DFT results

* amorphous Si3N4 with 4.3 NH2 and 4.3 NH per nm², tetrakis(dimethylamido)titanium adsorbed on a full inhibitor layer of acetylacetone (enol) (bound by Hacac + NH2* → C5H7O2* + NH3; 3.4 per nm²), 1.16 nm² cell: optB88-vdW//r2SCAN+rVV10 (remark: not checked against measurements; one patch of a glass that a learned potential made; the slab has a lower form) ΔE$_{ads}$ for the molecularly adsorbed state (negative = stable) -0.98 eV
* amorphous HfO2 with 6.7 OH per nm², H2 adsorbed on a full inhibitor layer of aniline (bound by aniline + OH* → C6H6N* + H2O; 4.2 per nm²), 1.19 nm² cell: optB88-vdW//r2SCAN+rVV10 (remark: r2SCAN+rVV10 missed its lab check on layers' densities and losses; one patch of a glass that a learned potential made) ΔE$_{ads}$ for the molecularly adsorbed state (negative = stable) -0.06 eV
* clean ruthenium (0001) surface, (dimethylamino)dimethyl(octyl)silane adsorbed, cell footprint 1.57 nm²: RPBE//r2SCAN+rVV10 (remark: not checked against measurements; crowded by its periodic images) ΔE$_{ads}$ for the molecularly adsorbed state (negative = stable) 1.35 eV
* TiN (100), bare, Mo(C6H6)2 adsorbed on a full inhibitor layer of bis(dimethylamino)dimethylsilane (bound by SiMe2(NMe2)2 → SiC4H12N* + C2H6N*; 1.1 per nm²), cell footprint 1.78 nm²: rev-vdW-DF2//r2SCAN+rVV10 (remark: not checked against measurements; a structure isn't fully relaxed; its electronic state is in doubt) ΔE$_{ads}$ for the molecularly adsorbed state (negative = stable) -0.60 eV
* clean tungsten (110) surface, Mo(CO)6 adsorbed on a full inhibitor layer of octylphosphonic acid (bound by OctPO3H2 → PC8H18O3* + ½ H2; 5.4 per nm²), less one molecule per cell,, cell footprint 1.48 nm²: optB88-vdW//r2SCAN+rVV10 (remark: not checked against measurements; includes a rearrangement of the surface; the reference layer relaxed to a lower form) ΔE$_{ads}$ for the molecularly adsorbed state (negative = stable) -0.71 eV
* amorphous SiO$_{2}$ with 4.1 OH/nm², tricarbonyl(trimethylenemethane)ruthenium adsorbed on a full inhibitor layer of butyl(dimethylamino)dimethylsilane (bound by SiMe2(nBu)(NMe2) + H* → SiC6H15* + C2H7N; 2.1 per nm²), cell footprint 1.45 nm²: ωB97M-V//r2SCAN+rVV10 (remark: not checked against measurements; one patch of a glass that a learned potential made; the slab has a lower form) ΔE$_{ads}$ for the molecularly adsorbed state (negative = stable) -0.47 eV
* amorphous Al2O3 with 7.2 OH per nm², WCl5 adsorbed on a full inhibitor layer of (dimethylamino)trimethylsilane (bound by SiMe3(NMe2) + H* → SiC3H9* + C2H7N; 2.7 per nm²), less one molecule per cell,, 1.11 nm² cell: r2SCAN+rVV10 (remark: not checked against measurements; one patch of a glass that a learned potential made; the slab has a lower form) ΔE$_{ads}$ for the molecularly adsorbed state (negative = stable) -1.60 eV
* bare Cu(111), tetrakis(dimethylamido)hafnium adsorbed on a full inhibitor layer of acetic acid (bound by AcOH → C2H3O2* + ½ H2; 6.7 per nm²), 1.48 nm² cell: optB88-vdW//r2SCAN+rVV10 (remark: not checked against measurements) ΔE$_{ads}$ for the molecularly adsorbed state (negative = stable) -0.75 eV